* hexagonal InGaO3 in #194: a model fitted to full electron-phonon transport (PBEsol, on bands fitted to HSE06's) n-type PF_max (averaged over directions, model fitted to full electron-phonon matrix elements) 4.4 μW/(cm K²)
* orthorhombic VCrB2 (001) in #38, spin-restricted: DFT (r2SCAN) surface energy 3.73 J/m^2
* orthorhombic Rb2AuI4 in #65: hybrid DFT (HSE06) calculated minimum direct band gap 0.75 eV
* ilmenite-type ZnGeO3: r2SCAN+rVV10 calculated density 6.32 g/cm3, decomposition energy ΔEd (compound minus competing phases) 13 meV per atom, energy of cohesion 4.68 eV per atom
* tetragonal Dy2CO (101) in #141: DFT (r2SCAN) work function φ 2.10 eV
* monoclinic LaTi4Se8 in #5: DFT (r2SCAN) calculated bandgap 0.21 eV
* MgIr2 in P63/mmc, (20-21) surface: DFT (PBEsol) surface energy 2.16 J/m^2
* trigonal TlHf3S6 in #164: DFT (r2SCAN) total magnetic moment per atom 0.00 μB/atom
* rhombohedral Ra2CuO2Cl in #166: r2SCAN+U+rVV10 calculated density 6.04 g/cm3, decomposition energy ΔEd (compound minus competing phases) -25 meV per atom
* tetragonal MnIrO4 in #109: Boltzmann equation in r2SCAN (remark: without scattering by spins) max-to-min anisotropy ratio of the phonon thermal conductivity at 300 K from r²SCAN BTE calculations 1.22, lattice thermal conductivity along the least conductive direction at 300 K (BTE, r2SCAN) 43.79 W/(m·K), average lattice thermal conductivity at 300 K from the Boltzmann transport equation with r2SCAN 47.00 W/(m·K)
* Pd2SnSe3 in P-3m1, (10-11) surface: DFT (r2SCAN) surface energy 0.43 J/m^2
* orthorhombic Hf2ZrGaC in #63: DFT (r2SCAN) formation energy from the elements -0.77 eV per atom